DFT results

| crystal | space group | method | incompressibility [GPa] |
|---|---|---|---|
| Cu3Mn | Pmmn, No. 59 | r²SCAN | 138 |